Calculated properties

At the DFT-r2SCAN level, Sc6GeSe2S3 in C2/m shows a B_0 of 93 GPa.